We ran CCSD(T)//PBE0-D3(BJ) on the gas-phase reaction FeCpEt(CO)2 → FeCp(CO)2 + Et (remark: a large T1 diagnostic) and found that its bond dissociation enthalpy at 298 K is 201.6 kJ/mol. When an O vacancy capturing one H in amorphous Ga-Zn-O (Ga:Zn = 5:1) (q = +1, d(H–Ga) = 1.58 Å, 2.13 Å, d_min(H···O) = 2.35 Å) is calculated with DFT-r2SCAN (remark: a learned potential made the glass; this method's wavenumbers just missed their lab check), the highest harmonic wavenumber of H is 1863 cm-1 and the Bader charge of H is -0.47 e. We ran rev-vdW-DF2 on CHCCHC_ad → 2 CHC_ad on Ru(10-15) and found that its C-C distance in the transition state (breaking bond) is 1.78 Å, its magnitude of the transition state's imaginary frequency (rigid slab) is 499 cm-1, its net Bader charge on the adsorbate in the transition state is -1.32 e and its zero-point correction to the forward barrier is -0.13 eV. We ran DFT-r2SCAN on an In atom (bonded to 5 O and 1 H; to 5 O without the defect; 2.16 Å from the defect) at interstitial H (charge -1; as H on metal; nearest metals Ga at 1.6 Å, In at 2.2 Å, Ga at 3.0 Å, Zn at 3.0 Å and Ga at 3.3 Å) in a-InGaZnO (In:Ga:Zn = 2:3:1) (remark: such values missed their lab check, which had only other elements; a learned potential made the glass; usually not the lowest form at this charge; includes a lasting rearrangement of the glass) and found that its quadrupole coupling C_Q of ¹¹⁵In is 192 MHz and its field-gradient asymmetry η is 0.72. We ran ωB97X-D3(BJ) on the reactant complex of the gas-phase reaction Al(CH3CH(CH3)O)(CH3)2 + HOSiH2OSiH2OH → Al(OSiH2OSiH2OH)(CH3CH(CH3)O)(CH3) + CH4 (singlet; path: direct proton transfer from the second OH; second reactant: a molecular model of a pair of neighbouring silanols; surface modeled: silica) and found that its Al-O distance (bond that the reaction forms) is 1.87 Å, its Al-O Mayer bond order (bond that the reaction forms) is 0.58, its H-C distance (bond that the reaction forms) is 5.36 Å, its H-C Mayer bond order (bond that the reaction forms) is 0.00, its H-O distance (bond that the reaction forms) is 1.79 Å and its H-O Mayer bond order (bond that the reaction forms) is 0.07. When an O atom (bonded to 3 In and 1 Zn at 1.95 to 2.26 Å) in a-InGaZnO (In:Ga:Zn = 3:1:2) (quenched structure 2, no defects) is calculated with LAK on r²SCAN geometries (remark: such values missed their lab check; a learned potential made the glass), the quadrupole coupling C_Q of ¹⁷O is 2.53 MHz. When interstitial As in wurtzite InN [P63mc] is calculated with DFT-HSE06 (remark: a lower state may be missing; a further charge may be stable; this method missed its lab check), the highest stable charge is 3 e and the lowest stable charge is 0.00 e. We ran DD-PBE0 on HSE06 geometries on a vacancy on the Zn sublattice (V_{Zn}) in wurtzite ZnO [P6_3mc] (charge -1, spin 1/2, about Cs symmetry, nucleus: Zn with 4 O at 1.96 to 1.98 Å, 4.82 Å from the atom with the most spin, mean of 2 alike) (remark: the isotropic part lacks core polarization) and found that its isotropic ⁶⁷Zn hyperfine coupling a is -1.74 MHz and its axial ⁶⁷Zn hyperfine coupling b (A∥ = a + 2b) is 0.32 MHz. When an unsupported (101) thin film of polar orthorhombic HfO2 (space group Pmn21) with a thickness of 8 metal-atom layers (orientation given for a 3.4 × 5.1 × 3.8 Å bulk cell, uncapped, face labels follow the film's initial, as-cut polarization) is calculated with PBEsol on r²SCAN+rVV10 geometries (remark: not checked against measurements), the energy of the crystal that it was cut from relative to the bulk monoclinic (P21/c) phase is 115.1 meV per cation. When a B atom (in BCl2; bonded to 2 Cl, and to Ir of the surface) of reacted BCl3 (split into BCl2 (on Ir) and Cl (on Ir)) on uncovered (111) face of iridium (θ = 0.98 nm⁻²) is calculated with RPBE ΔSCF on r²SCAN+rVV10 geometries (remark: its lab check passed, but had no case like this; other products may be lower), the core-level B 1s binding energy (from the Fermi level, calibrated to one measured line) is 190.73 eV. We ran RPBE//r²SCAN+rVV10 on the reaction 1/2 H2(g) → H(surface) on Ge(100) slab with H surface coverage of 9.4 atoms per square nanometre, built from the bare p(2×2) surface with buckled dimers (1.28 nm² surface cell) (remark: r2SCAN+rVV10 missed its lab check on metals; a rebuilt layer, which a real surface needn't reach) and found that its mean reaction energy (from zero up to this coverage) is -0.21 eV and its mean reaction energy (from 7.8 per nm² up to this coverage) is 0.13 eV. When Be-doped anatase TiO2 with 1 Be substituting for Ti and 1 oxygen vacancy per 8 formula units (minimum-energy configuration among those examined, symmetry P1, at zero applied stress) is calculated with DFT-PBEsol (remark: not checked against measurements), the lowest zone-center optical phonon (23-atom cell, no LO-TO splitting) is 80 cm-1 and the highest zone-center optical phonon (23-atom cell, no LO-TO splitting) is 952 cm-1. We ran PBE0-D3(BJ)//ωB97X-D3(BJ) on gaseous Ni(CO)3(NH3) (name: amminetricarbonylnickel) (remark: not checked against measurements) and found that its adiabatic electron affinity (the anion is in loosely held pieces) is 0.82 eV and its anion vertical detachment energy (the anion is in loosely held pieces) is 1.48 eV. When the reaction TaCl2(NH2)(g) → TaCl(NH2)(g) + Cl(g) is calculated with PBE0-D3(BJ)//ωB97X-D3(BJ) (remark: not checked against measurements; a ground state's spin is unsure), the bond dissociation energy at 0 K is 4.95 eV. When an isolated neutral Li–Cr atom pair (most stable electronic state found within the spin-unrestricted approach) is calculated with scalar-relativistic r²SCAN, the net number of unpaired spins (0.7 Å apart) is 1, the net number of unpaired spins (0.8 Å apart) is 1, the net number of unpaired spins (0.9 Å apart) is 1, the net number of unpaired spins (1 Å apart) is 1, the net number of unpaired spins (1.1 Å apart) is 1 and the net number of unpaired spins (1.2 Å apart) is 5. We ran DFT-HSE06 on the O-site N dopant in amorphous InGaZnO (In/Ga/Zn = 3/1/1) (site-averaged value) (remark: a learned potential made the glass; not checked against measurements, and a related check on crystals missed) and found that its reaction energy of filling the O vacancy (negative if favourable) (from ½N2, charge 0 when empty and -1 when filled, Fermi level at the conduction band minimum) is 0.80 eV. When aqueous-phase scission of the titanium–oxygen bond in TiF3-OTi(OH)3 (a molecular model for TiO2) by H3PO4 (extra explicit waters: 3, etchant: 1 M, path: new group binds to the metal first) is calculated with r²SCAN-D4/SMD//B3LYP-D4 (remark: this method missed its lab check; the metal has fewer neighbors than in many solids, so may react far more easily than its film; the metal may hold too few waters; ωB97M-V's barriers on metals are below measured ones; forms with a further bridge, which can be much lower, were left out), the Gibbs energy barrier at 25 °C (largest rise from the reactants or any minimum reached first) is 41.8 kJ/mol and the log10 of the Eyring rate per bond in s⁻¹ (25 °C, 1 mol/L of etchant) is 5.5. We ran PBEsol ΔSCF on r²SCAN+rVV10 geometries on an Al atom (bonded to 2 C and Cl, and to O of the surface) of intact adsorbed AlMe2Cl on bare amorphous Al2O3 (coverage 0.90 per nm²) (remark: not checked against measurements; one small patch, and a learned potential made the glass; at best metastable, as a reacted form is lower) and found that its core-level Al 2p3/2 binding-energy shift (relative to Al bonded to 2 C and Cl in gaseous AlMe2Cl) is -1.36 eV. When an O atom (bonded to 1 In, 1 Ga and 1 Zn; to 1 In, 2 Ga and 1 Zn without the defect; 3.69 Å from the defect) at interstitial H (charge -1; as H on metal; nearest metals Zn at 1.6 Å, In at 1.8 Å, In at 3.4 Å, In at 3.4 Å and Zn at 3.4 Å) in amorphous InGaZnO4 (cooled at 3 K/ps) is calculated with HSE06 on r²SCAN geometries (remark: such values missed their lab check; a learned potential made the glass; usually not the lowest form at this charge; includes a lasting rearrangement of the glass), the quadrupole coupling C_Q of ¹⁷O is -3.16 MHz. When the gas-phase dissociative electron attachment e⁻ + SiF3(NHMe) → SiF3⁻ + NHMe is calculated with PBE0-D3(BJ)//ωB97X-D3(BJ) (remark: not checked against measurements), the thermochemical threshold energy at 0 K is 2.30 eV. When the reaction O-H* + Hf(OEt)4 → O-Hf(OEt)3* + EtOH (first ligand exchange) on SiO2(101) surface (α-cristobalite) bearing 4.9 OH/nm² as single silanols (1.63 nm² surface cell) is calculated with HSE06-D3(BJ)//r²SCAN+rVV10 (remark: r2SCAN+rVV10 missed its lab check on barriers; no saddle was found; the barrier from the intact adsorbed state is unknown), the overall barrier (largest rise from any state to a later one, desorption included) is 0.86 eV. When interstitial O atom at the (113) twin interface of TiSi2 (C54) (solute coverage of one atom per 0.72 nm², a < b < c setting) is calculated with DFT-r2SCAN (remark: not checked against measurements; the fracture surfaces are metastable), the Rice-Wang change in the work of separation per solute atom (negative if embrittling) (solute at its most stable site on either fracture surface) is -1.51 eV, the change in the work of separation per area (solute at its most stable site on either fracture surface) is -0.34 J/m² and the free-surface segregation energy from an interstitial site in bulk TiSi2 (negative if bound) (solute at its most stable site on either fracture surface) is -3.61 eV. We ran r²SCAN+rVV10//rev-vdW-DF2 on the surface reaction Ni(CO)3(a) → Ni(CO)2(a) + CO(a) over Ni-terminated Ni2Si(100) (δ phase, axes b < a < c) (remark: the same calculation in rev-vdW-DF2 missed its lab check) and found that its activation barrier from the adsorbed reactant is 0.46 eV. When SiMe2(NMe2)2 adsorbed on amorphous Si3N4 with 4.3 NH2 and 4.3 NH per nm² (coverage 0.86 per nm², intact) is calculated with r²SCAN+rVV10 (remark: not checked against measurements; one small patch, and a learned potential made the glass; the surface is metastable, as it has a lower form), the adsorption energy (negative if bound) is -0.75 eV. We ran DFT-r2SCAN on the N-for-O substitution in amorphous Ga-Zn oxide with 1 Ga to every 1 Zn (O site with Ga–O = 1.83 Å and Zn–O = 1.97, 2.07, 2.31 Å before defect formation, E_F = E_CBM, chemical potentials from ½N2 and ½O2) (remark: a learned potential made the glass; not checked against measurements, and a related check on crystals missed; a single hole may be bound too weakly; one site in one model) and found that its formation energy (charge 0) is 4.60 eV. When Ni-doped monoclinic HfO2 (P21/c) with Ni on 6.25% of cation sites and charge-compensating vacancies on 3.12% of O sites (zero external stress, random alloy modelled by one Hf30Ni2O62 SQS) is calculated with r²SCAN+rVV10, the mean static permittivity (at fixed strain) is 16.5, the lowest principal static permittivity (at fixed strain) is 13.9, the middle principal static permittivity (at fixed strain) is 17.3 and the highest principal static permittivity (at fixed strain) is 18.4. We ran RPBE on rescaled rev-vdW-DF2 geometries on F in place of one Cu atom 1.8 Å below the Cu(100) surface (remark: the same calculation in rev-vdW-DF2 missed its lab check on pure metals; metastable, as the impurity lies over 1 eV lower away from the site) and found that its substitution energy (F taken from gaseous HF minus ½ H2, Cu returned to solid Cu) is 2.09 eV and its segregation energy (from the like site 5.4 Å deep, negative if this site is favored) is -0.01 eV. We ran PBE0-D3(BJ) on r²SCAN+rVV10 geometries on the reaction Si-O + HF → Si-F + H-O of one molecule with one Si-O bond in organosilicate glass (SiCOH) with CH2 as a quarter of its bridges (modelled as Si32C16O48H32) (at one 1.63 Å bond picked as typical, with the attacked Si bonded to 4 O, and the leaving O to 2 Si at an angle of 144° to the bond) (remark: the same calculation in r2SCAN+rVV10 missed its lab check on reaction energies; the glass is a bond-switching model) and found that its reaction energy (from the free gas and the empty glass, negative if favourable) is 0.68 eV. We ran r²SCAN+rVV10 on the etch step F2(g) → F (on a further Ge) + F (on the site's own Ge), with none of the surface's bonds parted (the first reaction of F2 near the Ge-Si dimer bond of (*Ge)2(*SiF)GeF) on Si0.5Ge0.5(100)-(2×1), with one F on each dimer atom (1.22 nm² cell) (remark: this method missed its lab check on barriers; another bond may react more easily; no saddle was found; one random arrangement of the alloy) and found that its activation barrier (from the start of the path) is 0.00 eV. We ran RPBE//rev-vdW-DF2 on the dissociation of HCO* into CH* and O* on N-terminated ε-TaN(10-11) and found that its activation barrier from the adsorbed reactant is 1.25 eV. When the gas-phase reaction Sn(OEt)2 → Sn(OH)(OEt) + C2H4 is calculated with transition-state theory on ωB97M(2)//PBE0-D3(BJ) (remark: not checked against measurements), the log10 of the high-pressure rate constant in s⁻¹ (200 °C) is -15.5, the log10 of the high-pressure rate constant in s⁻¹ (300 °C) is -10.4 and the log10 of the high-pressure rate constant in s⁻¹ (400 °C) is -6.8. When decomposition of adsorbed CHCHCC to adsorbed C2H2 and adsorbed C2 on the Mo(110) surface is calculated with harmonic transition-state theory on rev-vdW-DF2 (remark: this method missed its lab check on barriers), the log10 of the forward rate constant in s⁻¹ (200 °C) is 10.3, the log10 of the forward rate constant in s⁻¹ (300 °C) is 10.8, the log10 of the forward rate constant in s⁻¹ (400 °C) is 11.1 and the log10 of the backward rate constant in s⁻¹ (300 °C, per site at unit coverages) is 1.0.